| compound | system | functional | remark | result |
|---|---|---|---|---|
| F/Rh(111) with 4.0 F atoms nm⁻² adsorbed on the originally clean surface | reaction F(g) → F(surface), surface area of 0.75 nm² per cell | r2SCAN+rVV10 | this method missed its lab check; r2SCAN+rVV10's magnetism here may be an artefact | coverage-averaged reaction energy, 0 → this coverage -3.74 eV |
| Ge(111), with one H on each top Ge atom, after adsorbing 1.6 O per nm² | reaction 1/2 O2(g) → O(surface), 1.25 nm² cell | rev-vdW-DF2//r2SCAN+rVV10 | r2SCAN+rVV10 missed its lab check on metals | coverage-averaged reaction energy, 0 → this coverage -2.52 eV; average ΔE of reaction over the coverage range from 0.8 per nm² to the present coverage -2.55 eV |
| H-covered 4H-SiC(0001) face (H:Si = 1:1 in the top layer) after 9.2 H per nm² are replaced by I | reaction H(surface) + HI(g) → I(surface) + H2(g), surface area of 0.98 nm² per cell | r2SCAN+rVV10 | this method missed its lab check on metals; a rebuilt layer, which a real surface needn't reach; on the hexagonally stacked one of this polytype's two terraces | coverage-averaged reaction energy, 0 → this coverage 0.20 eV; average ΔE of reaction over the coverage range from 6.1 per nm² to the present coverage 1.47 eV |
| initially bare Si(111), with adatoms and rest atoms (2×2), after adsorbing 1.3 I per nm² | reaction I(g) → I(surface), 1.53 nm² cell | RPBE//r2SCAN+rVV10 | r2SCAN+rVV10 missed its lab check on metals; a rebuilt layer, which a real surface needn't reach | coverage-averaged reaction energy, 0 → this coverage -2.58 eV |
| H/Ru(10-10) with 17.4 H atoms nm⁻² adsorbed on the originally clean surface | reaction H(g) → H(surface), surface area of 0.92 nm² per cell | rev-vdW-DF2//r2SCAN+rVV10 | r2SCAN+rVV10 missed its lab check; r2SCAN+rVV10's magnetism here may be an artefact | coverage-averaged reaction energy, 0 → this coverage -2.92 eV |
| initially bare W(100), after adsorbing 15.0 F per nm² | reaction HF(g) → F(surface) + 1/2 H2(g), 0.80 nm² cell | RPBE//r2SCAN+rVV10 | r2SCAN+rVV10 missed its lab check; r2SCAN+rVV10's magnetism here may be an artefact | coverage-averaged reaction energy, 0 → this coverage -1.09 eV |
| AlN(0001) slab with F at three per four uppermost Al atoms, after 1.0 N per nm² were each swapped for 3 F | reaction N(surface) + 3 HF(g) → 3 F(surface) + NH3(g), surface area of 1.00 nm² per cell | (RPA+rSE)@PBEsol//r2SCAN+rVV10 | not checked against measurements; a rebuilt layer, which a real surface needn't reach; the polar slab has an unscreened field | coverage-averaged reaction energy, 0 → this coverage -4.39 eV |
| GaN(0001), with NH2 on three in four of the top Ga atoms and NH3 on the rest, after adsorbing 3.8 HCl per nm² | reaction HCl(g) → HCl(surface, split or whole), 1.05 nm² cell | rev-vdW-DF2//r2SCAN+rVV10 | not checked against measurements; a rebuilt layer, which a real surface needn't reach; the polar slab has an unscreened field | coverage-averaged reaction energy, 0 → this coverage -1.41 eV; average ΔE of reaction over the coverage range from 1.9 per nm² to the present coverage -1.36 eV |
| restructured clean m-ZrO2(001) after substituting 2 F for each of 5.6 O atoms per nm² | reaction O(surface) + F2(g) → 2 F(surface) + 1/2 O2(g), surface area of 1.07 nm² per cell | HSE06//r2SCAN+rVV10 | not checked against measurements | coverage-averaged reaction energy, 0 → this coverage -5.34 eV |
| initially bare Au(100), after adsorbing 0.7 F per nm² | reaction 1/2 F2(g) → F(surface), 1.34 nm² cell | RPBE//r2SCAN+rVV10 | r2SCAN+rVV10 missed its lab check | coverage-averaged reaction energy, 0 → this coverage -1.61 eV |
| Cl/Ir(100) with 6.8 Cl atoms nm⁻² adsorbed on the originally clean surface | reaction HCl(g) → Cl(surface) + 1/2 H2(g), surface area of 1.18 nm² per cell | rev-vdW-DF2//r2SCAN+rVV10 | r2SCAN+rVV10 missed its lab check | coverage-averaged reaction energy, 0 → this coverage -1.18 eV |
| initially bare α-Al2O3(1-102), after replacing 6.6 O per nm² by 2 F each | reaction O(surface) + F2(g) → 2 F(surface) + 1/2 O2(g), 1.22 nm² cell | HSE06//r2SCAN+rVV10 | not checked against measurements; a rebuilt layer, which a real surface needn't reach | coverage-averaged reaction energy, 0 → this coverage -5.21 eV |
| VN(100), bare before modification, with each of 6.0 N per nm² replaced by 3 Cl | reaction N(surface) + 3 HCl(g) → 3 Cl(surface) + NH3(g), surface area of 0.67 nm² per cell | r2SCAN+rVV10 | not checked against measurements; a rebuilt layer, which a real surface needn't reach; its electronic state is in doubt | coverage-averaged reaction energy, 0 → this coverage -2.36 eV; average ΔE of reaction over the coverage range from 3.0 per nm² to the present coverage -1.66 eV |
| clean HfN(100) surface after uptake of 4.9 F atoms/nm² | reaction 1/2 F2(g) → F(surface), surface area of 0.81 nm² per cell | rev-vdW-DF2//r2SCAN+rVV10 | not checked against measurements; r2SCAN+rVV10's magnetism here may be an artefact | coverage-averaged reaction energy, 0 → this coverage -5.10 eV; average ΔE of reaction over the coverage range from 2.5 per nm² to the present coverage -5.07 eV |